Calculated properties

[TASK] substitutional Mg on the In site near the amorphous Al₂O₃/bixbyite In₂O₃(001) interface, 3.8 Å into the bixbyite In2O3 from interface 1 (remark: one site in one model; a metastable level in HSE06; the same calculation in HSE06 missed its lab check): position of the +1/0 defect level above the bixbyite In₂O₃ valence band maximum = 0.14 eV, position of the 0/-1 defect level above the bixbyite In₂O₃ valence band maximum = 0.04 eV
[DFT (r2SCAN)] polar orthorhombic (Pca21) Hf0.5Zr0.5O2, (011) film at -2% biaxial strain, one quasi-random Hf16Zr16O64 cell, single domain, axis 1 the long one and 3 along the polarization as counted from fluorite (remark: not checked against measurements): stiffness coefficient C11 = 440 GPa, stiffness coefficient C22 = 436 GPa, stiffness coefficient C33 = 414 GPa, stiffness coefficient C23 = 146 GPa, stiffness coefficient C13 = 138 GPa, stiffness coefficient C12 = 178 GPa
[harmonic transition-state theory on optB88-vdW//rev-vdW-DF2] CH₂C(O)CHCO* + O* -> CHC(O)CHCO* + OH* on Ru (101̄1) (remark: the same calculation in rev-vdW-DF2 missed its lab check on barriers): common logarithm of the rate constant of the forward reaction in s⁻¹ per site, at 200 °C and unit coverages = -3.9, common logarithm of the rate constant of the forward reaction in s⁻¹ per site, at 300 °C and unit coverages = -1.0, common logarithm of the rate constant of the forward reaction in s⁻¹ per site, at 400 °C and unit coverages = 1.1, log10 of the site-normalized backward rate constant in s⁻¹ at unit coverages, 300 °C = 5.1
[a mean-field microkinetic model on optB88-vdW//rev-vdW-DF2 (worse than guessing on published processes)] thermal AB-cycle ALD of WSi₂ (A = W(CH₃)₆, B = SiH₃CH₃) on Si-terminated tetragonal WSi₂(112), doses: 10 Pa for 2 s then 100 Pa for 10 s, with 5 s purges (remark: this model missed its lab check; growth from the precursor alone may be false; the model has no sink for the precursor's carbon, so any that stays limits growth; saturation is unsure, as dense layers rebuild the surface; no growth of WSi2, with solid C favoured; that may be false, as this functional puts deposition too far uphill): net number of Si atoms deposited per unit area per cycle at 100 °C = 0.00 atoms/nm², net number of W atoms deposited per unit area per cycle at 100 °C = 0.00 atoms/nm², net number of Si atoms deposited per unit area per cycle at 200 °C = 0.00 atoms/nm², net number of W atoms deposited per unit area per cycle at 200 °C = 0.00 atoms/nm²